crystal  symmetry  case  functional  remark  work function φ [eV]
Mn3Ga2Al2  C2/m  (100) surface, 4.0 Å film  HISS  -  4.45
FeIr2Pt  -  (100) film, about 8 Å thick, with Mn for the outermost Fe  PBEsol  -  5.21
GdPtSi  -  (110) surface slab, thickness ≈ 7 Å, Pd substituted for the outermost Pt  r²SCAN  -  3.78
Y2Rh2Au  P4/mbm, no. 127  (100) face, slab thickness = 7.1 Å  HSE06  -  3.07
ordered Hf0.5Zr0.5Si  P4/mmm, no. 123  (110) face, slab thickness = 5.3 Å  PBEsol  -  4.57
Hf4MoPd  P4/mmm, no. 123  (110) face, slab thickness = 4.7 Å  HSE06  -  4.05
IrBiP  P2_1/c, no. 14  (010) face, slab thickness = 9.4 Å  vdW-DF3-opt1  -  4.81
Y3Ag2In  P4/mmm  (110) surface, 7.6 Å film  r²SCAN  -  3.47
Pd5Se  C2/m, no. 12  (010) face, slab thickness = 8.7 Å  vdW-DF2  -  5.36
Mg5VO6  C2/m  (010) surface, 13.4 Å film  r²SCAN  -  3.29
LiScPdGe  F-43m, no. 216  (110) face, slab thickness = 8.8 Å  r²SCAN  -  2.74
Au3AgZn4  R-3m, no. 166  (11-20) face, slab thickness = 4.4 Å  HSE06  -  4.46
BaCoSi2  -  (100) surface slab, thickness t ≈ 10 Å (ordered-cell indices), Ca substitution at the outermost Ba sites  HSE06  -  3.82
IrNi2Sb6  P-31m, no. 162  (11-20) face, slab thickness = 13.3 Å  vdW-DF-cx  -  4.60
ZrAuIn  P6_3mc, no. 186  (11-20) face, slab thickness = 6.9 Å  r2SCAN+SOC  -  4.50
Rh4PdAl5  P4/mmm, no. 123  (110) face, slab thickness = 8.3 Å  PBEsol  -  4.87
Ru2Ir3Zn  P4/mmm, no. 123  (110) face, slab thickness = 7.6 Å  TASK  -  4.84
ZrTiSn  -  (001) surface slab, with a thickness of about 8 Å, orientation given in the ordered crystal's own axes  LDA  doubtful  3.81
Zr2Pd4ZnAl  P-3m1  (10-10) surface, 7.4 Å film  vdW-DF3-opt2  -  4.19
ZrCoPt2  -  (100) film, about 8 Å thick ({110} on the underlying tetragonal axes), with Ir for the outermost Co  LDA  doubtful  4.23
ordered Zr0.5Ti0.5Si2  Pmma, no. 51  (110) face, slab thickness = 7.6 Å  HSE06  -  4.17
Pd8GaGe2  Immm  (001) surface, 17.4 Å film  HSE06  -  4.86
LaHfAs2  R-3m, no. 166  (10-10) face, slab thickness = 9.2 Å  r²SCAN  -  3.68
Ru4Co  -  (0001) surface slab, approx. thickness: 11 Å, orientation: {111} (parent cubic basis)  LDA  -  5.23
ZrIrPtZn  I-4m2, no. 119  (100) face, slab thickness = 4.1 Å  BLYP  -  3.31
WCuAl  P3112  (0001) surface, 6.4 Å film  r2SCAN+SOC  -  4.57
Ta6Mo  I4/mmm  (101) surface, 9.6 Å film  r²SCAN  -  3.70
PtSe2  -  Ga substituting for Pt in a sheet, 1 in 12  r²SCAN  -  5.95
NbTi2C3  P-3m1, no. 164  (11-20) face, slab thickness = 9.2 Å  HSEsol  -  3.92
TiV2C  Cmcm, no. 63  (010) face, slab thickness = 13.0 Å  r²SCAN  -  3.90
Ti2FePt  P4/mmm  (110) surface, 6.0 Å film  mBEEF  -  4.51
NbPt6Ni2  -  (100) film, about 11 Å thick (on the ordered crystal's own axes), with Au for the outermost Pt  HSE06  -  4.85